Formula & Space group & Method & Harmonic average of the effective mass of holes over crystal directions [m₀] \\
\hline
trigonal ZnSiN$_{2}$ & P3m1 & WC & 0.612 \\
cubic K$_{2}$TeBr$_{6}$ & - & r2SCAN+rVV10 & 1.664 \\